Computed values

compound & symmetry & system & method & result \\
\hline
AlAsO4 & P3_121, no. 152 & neutral O vacancy (V_{O}) & r2SCAN+rVV10 with the RPA's correction & energy of a vacancy of O with the RPA's correction 3.58 eV \\
LaPd2O4 & I41/a & (100) surface & r²SCAN & surface energy 1.45 J/m² \\
Ag4Cd3Sn & Pmma & (100) surface & the study of adsorption in the RPA (on RPBE's orbitals and structures) & energy of CO on one atom less that at its best other site, in the RPA 0.09 eV \\
MgHg3Se4 & P-43m, no. 215 & - & HSE & calculated least direct gap 0.72 eV; calculated band gap with spin-orbit coupling 0.60 eV; density 6.83 g/cm³; energy above competing phases 10 meV/atom \\
Er3Rh2In3 & P-62m & (10-10) surface & r²SCAN & work function 3.82 eV \\
L21 Ni2NbAl & - & - & r²SCAN & energy of the cheapest swap of two unlike atoms 1.35 eV \\
Sr2PbO4 & Pbam, no. 55 & - & r²SCAN & mean electron effective mass 0.41 electron masses \\
Sc2Mg3Ru & P4/mmm, no. 123 & - & r2SCAN+rVV10 & formation energy -0.28 eV per atom \\
RuO4 & P-43n & interstitial H & the study of a defect in HSE06 (with r2SCAN+rVV10's lattice and size correction) & defect's deepest level by HSE06, from the nearer band edge 1.61 eV; interstitial hydrogen's donor level below the conduction-band bottom, by HSE06 2.16 eV; formation energy of interstitial H⁺ at the valence-band top, from H2 gas, by HSE06 -1.98 eV \\
K2GeTe5 & I4/mcm, no. 140 & neutral Ge vacancy (V_{Ge}), Ge-rich & r2SCAN+rVV10 & formation energy 1.59 eV \\
Hg8Cd7ReTe8S8 & P1 & - & r²SCAN & net magnetic moment 0.00 μB per atom \\
TlCu16B15Se32 & I-4 & (100) surface & r²SCAN & surface energy 1.22 J/m² \\
Sc6IrO12 & R-3 & - & r2SCAN+rVV10 & net magnetic moment 0.00 μB per atom \\
Ba24Sr11ZnO36 & Pm, no. 6 & - & r2SCAN0 & volume 19.6 Å³ per atom \\
LiCo8Ni23 & P4/mmm, no. 123 & - & r²SCAN & formation energy 0.03 eV per atom \\
Mn5Fe & Cmmm, no. 65 & - & r²SCAN & density 6.74 g/cm³; energy above competing phases 38 meV/atom; cohesive energy 3.43 eV/atom; states at Fermi level 0.50 per eV per atom \\
ZrTeSe & P3m1, no. 156 & - & r2SCAN+rVV10 & shear modulus 21 GPa; Young's modulus 51 GPa \\
YCu4Ga & Cmmm, no. 65 & - & r²SCAN & net magnetic moment 0.00 μB per atom \\
Ca2PbI6 & R-3m, no. 166 & - & r2SCAN+rVV10 & formation energy -1.48 eV per atom \\
MgHg4Te5 & I-4m2, no. 119 & - & r²SCAN & electronic permittivity by r2SCAN 12.90 \\
Nb2Mn3Co & P6_3/mmc, no. 194 & (10-12) slab & r²SCAN & surface energy 2.57 J/m² \\
Ca2Pt2Sn & C2/c, no. 15 & (11-3) slab & r2SCAN+rVV10 & surface energy 1.12 J/m² \\
ZrGe2O6 & Pbcn, no. 60 & - & r²SCAN & shear modulus 119 GPa; Young's modulus 304 GPa \\
In2Ga4O9 & C2/m, no. 12 & - & DD-RSH-CAM with spin-orbit coupling & calculated band gap 5.07 eV \\